Simulation summary

* ordered Sn0.75Si0.25C (P-43m), neutral tin-on-silicon antisite, 32-atom host supercell, chemical potentials taken from the elemental phases: LDA formation energy 1.82 eV